Simulation summary

PET-OMat-S (machine-learned potential) run on Ba4Mg5Y (space group #123) finished: energy of formation = 0.0 eV per atom
r2SCAN+SOC run on LaAu6 (space group #15), neutral antisite La on the Au sublattice (La_Au) (site 2 of 3), 28-atom simulation cell, Au-rich chemical potentials (remark: doubtful: it includes the strain energy of another functional's geometry) finished: defect formation energy = 2.4 eV
PBEsol run on GeSi7 (space group R-3m), As substituting for Ge, under +0.8% of biaxial strain in the (0001) plane ({111} on the underlying cubic axes), 25% As finished: density of states within about 0.4 eV of the Fermi level = 0.446 states/eV per atom
HSE06+D3 run on CaSCl (space group #12) finished: calculated band gap = 1.6 eV
r2SCAN+D3(BJ) run on Ti2PS2 (space group #166) finished: density of states within about 0.4 eV of the Fermi level = 0.431 states/eV per atom
r2SCAN+SOC run on Nb2WSi6 (space group #21), substitutional Al on the Si site (Al_Si) (next to 2 Nb, 9 Si and 3 W), x_Al = 2.08% finished: density of states within about 0.4 eV of the Fermi level = 0.293 states/eV per atom
r2SCAN+SOC run on IrRh(110) (space group #59), thickness t = 11.0 Å finished: density of states within about 0.2 eV of the Fermi level = 1.213 states/eV per atom
MACE-MPA-0 (machine-learned potential) run on K2HOBr (space group #11) finished: energy of formation = -1.6 eV per atom